{"compound": "Σ81 (778)[1-10] symmetric tilt grain boundary in bcc Ta", "method": "r2SCAN meta-GGA", "remark": "not checked against measurements; a lower structure may exist; may depend on the cell's size", "work of separation per unit area [J/m2]": 4.59}
{"compound": "Σ89 (13 3 0)[001] symmetric tilt grain boundary in bcc W", "method": "r2SCAN meta-GGA", "remark": "not checked against measurements", "work of separation per unit area [J/m2]": 5.70}
{"compound": "the Σ9 (110) twist grain boundary in fcc Cu", "method": "RPBE", "remark": "not checked against measurements; the cut leaves faces that lie above the crystal's plain ones", "work of separation per unit area [J/m2]": 1.97}
{"compound": "the Σ13 (510)[001] symmetric tilt grain boundary in rock-salt MgO", "method": "HSE06 hybrid DFT", "remark": "not checked against measurements", "work of separation per unit area [J/m2]": 0.97}
{"compound": "the (11-26)[1-100] symmetric tilt grain boundary in hcp Ru", "method": "GGA-PBEsol", "remark": "not checked against measurements", "work of separation per unit area [J/m2]": 5.27}
{"compound": "Rh-Rh contact between fcc (111) faces with interfacial N at 12.4 at/nm²", "system": "listed from the bottom up, close-packed rows parallel, the two leads twinned", "method": "RPBE", "remark": "the same calculation in r2SCAN missed its lab check; an idealized interface", "W_sep,min [J/m2]": 0.98}
{"compound": "Ir-Ir contact between fcc (111) faces with interfacial Cl at 3.5 at/nm²", "system": "listed from the bottom up, close-packed rows parallel, the two leads twinned", "method": "r2SCAN meta-GGA", "remark": "this method missed its lab check; an idealized interface; it has moments that may be an artifact", "W_sep,min [J/m2]": 2.81}
{"compound": "C11b-WSi₂(110)/F (7.1 nm⁻²)/C11b-WSi₂(110) stack", "system": "listed from the bottom up, close-packed rows parallel", "method": "RPBE", "remark": "the same calculation in r2SCAN missed its lab check; an idealized interface; the parted faces rebuild; a lower structure may exist", "W_sep,min [J/m2]": 0.98}
{"compound": "the Σ13 (001) twist grain boundary in fcc Al", "method": "GGA-PBEsol", "remark": "not checked against measurements", "work of separation per unit area [J/m2]": 1.79}
{"compound": "the Σ11 (110)/(-7 -7 12)[1-10] asymmetric tilt grain boundary in bcc Mo", "method": "r2SCAN meta-GGA", "remark": "not checked against measurements", "work of separation per unit area [J/m2]": 4.12}
{"compound": "(021)-twin boundary in the C54 form of TiSi₂", "system": "with a the shortest axis and c the longest", "method": "r2SCAN meta-GGA", "remark": "not checked against measurements", "work of separation per unit area [J/m2]": 2.71}
{"compound": "Σ7 (321)[-111] symmetric tilt grain boundary in diamond-cubic Ge", "method": "GGA-PBEsol", "remark": "not checked against measurements", "work of separation per unit area [J/m2]": 1.68}
{"compound": "Sigma 17 (410)[001] symmetrical tilt GB in carbon with the diamond structure", "method": "HSE06 hybrid DFT", "remark": "not checked against measurements", "work of separation per unit area [J/m2]": 7.62}
{"compound": "(501)/[010] symmetric tilt GB of β-Sn", "method": "r2SCAN meta-GGA", "remark": "not checked against measurements; r2SCAN puts another bulk phase lower; a lower structure may exist; may depend on the cell's size", "work of separation per unit area [J/m2]": 0.78}
{"compound": "(101̄4) twin boundary in WC-type TaN", "method": "RPBE", "remark": "not checked against measurements; a lower structure may exist", "work of separation per unit area [J/m2]": 3.63}
{"compound": "symmetric tilt boundary Σ99 (557)[11̄0] in Au (fcc)", "method": "RPBE", "remark": "not checked against measurements; a lower structure may exist; the work of separation may be too high; may depend on the cell's size", "work of separation per unit area [J/m2]": 0.90}
{"compound": "F at 8 atoms per nm² sandwiched by Os₂Al₃-type Ru₂Al₃(110) on either side", "system": "listed from the bottom up, close-packed rows parallel", "method": "r2SCAN meta-GGA", "remark": "this method missed its lab check; an idealized interface; a lower structure may exist", "W_sep,min [J/m2]": 2.51}
{"compound": "Σ5 (210)[001] symmetric tilt grain boundary in diamond-cubic Si", "method": "GGA-PBEsol", "remark": "not checked against measurements", "work of separation per unit area [J/m2]": 2.79}
{"compound": "D022 Al3Ti(112) / 2.4 O atoms per nm² / D022 Al3Ti(112) junction", "system": "listed from the bottom up, close-packed rows parallel, the two leads aligned", "method": "RPBE", "remark": "the same calculation in r2SCAN missed its lab check; an idealized interface", "W_sep,min [J/m2]": 1.99}
{"compound": "Σ21 (541)[-111] symmetric tilt grain boundary in rock-salt TiN", "method": "r2SCAN meta-GGA", "remark": "not checked against measurements", "work of separation per unit area [J/m2]": 2.62}
{"compound": "Σ43 (335)[1-10] symmetric tilt grain boundary in rock-salt TiC", "method": "r2SCAN meta-GGA", "remark": "not checked against measurements", "work of separation per unit area [J/m2]": 5.06}
{"compound": "Σ21 (111) twist grain boundary in fluorite NiSi2", "method": "r2SCAN meta-GGA", "remark": "not checked against measurements", "work of separation per unit area [J/m2]": 1.54}
{"compound": "[010](107) symmetric tilt grain boundary in C11b-type MoSi₂", "method": "GGA-PBEsol", "remark": "not checked against measurements", "work of separation per unit area [J/m2]": 3.30}
{"compound": "the Σ3 (44-5)/(-2-27)[1-10] asymmetric tilt grain boundary in CsCl-type NiAl", "method": "r2SCAN meta-GGA", "remark": "not checked against measurements", "work of separation per unit area [J/m2]": 4.22}
{"compound": "D513 Ni2Al3(11-20) / 3 O atoms per nm² / D513 Ni2Al3(11-20) junction", "system": "listed from the bottom up, close-packed rows parallel", "method": "GGA-PBEsol", "remark": "the same calculation in r2SCAN missed its lab check; an idealized interface", "W_sep,min [J/m2]": 3.41}
{"compound": "the Σ7 (111) twist grain boundary in fcc Ag", "method": "RPBE", "remark": "not checked against measurements", "work of separation per unit area [J/m2]": 0.94}
{"compound": "the Σ57 (445)[1-10] symmetric tilt grain boundary in CsCl-type IrAl", "method": "GGA-PBEsol", "remark": "not checked against measurements", "work of separation per unit area [J/m2]": 3.57}
{"compound": "Σ3 (112)[1-10] symmetric tilt grain boundary in rock-salt TaC", "method": "r2SCAN meta-GGA", "remark": "not checked against measurements", "work of separation per unit area [J/m2]": 4.55}
{"compound": "hcp Ru(0001) / 7.1 N atoms per nm² / fcc Rh(111) junction", "system": "listed from the bottom up, strained by up to 0.3%, close-packed rows parallel", "method": "GGA-PBEsol", "remark": "the same calculation in r2SCAN missed its lab check; an idealized interface", "W_sep,min [J/m2]": 3.09}
{"compound": "the Σ49 (9-14)[11-2] symmetric tilt grain boundary in bcc Nb", "method": "r2SCAN meta-GGA", "remark": "not checked against measurements; a lower structure may exist; may depend on the cell's size", "work of separation per unit area [J/m2]": 3.56}
{"compound": "coincidence interface of Ir(111) with N-terminated WC-type TaN(0001)", "system": "matched at 16:13 surface cells, rotated by 13.9°, TaN strained by 2.7% and 2.7%", "method": "r2SCAN meta-GGA", "remark": "this method missed its lab check; an idealized interface; the parted face is only metastable", "W_sep, each face keeping its interfacial atoms [J/m2]": 2.95}
{"compound": "the (10-12)[1-210] symmetric tilt grain boundary in hcp Re", "method": "GGA-PBEsol", "remark": "not checked against measurements", "work of separation per unit area [J/m2]": 6.80}